Computed values

We ran RPA@r²SCAN on VNi₃Se₄ (P4̄2m, No. 111) and found that its relative energy vs. P4̄3m ordering is 93.56 meV per atom. When MoCu3S4 (P-42m) is calculated with SevenNet-0 (machine-learned potential), the relative energy vs. P4̄3m ordering is 158.3 meV per atom. We ran r2SCAN on ScB₃N₄ (Amm2, No. 38) (ordered Ima2 structure) (remark: doubtful: a label or description may not fit the structure that was computed) and found that its relative energy vs. P4̄3m ordering is -236.8 meV per atom. We ran SevenNet-l3i5 (machine-learned potential) on Cu₃SbS₄ (Amm2, No. 38) (ordered Imm2 structure) (remark: doubtful: a label or description may not fit the structure that was computed) and found that its relative energy vs. P4̄3m ordering is 55.26 meV per atom. When Hg₃ZnS₄ (P4̄3m, No. 215) (ordered P4̄2m structure) is calculated with HSE06, the relative energy vs. P4̄3m ordering is 0.000 meV per atom.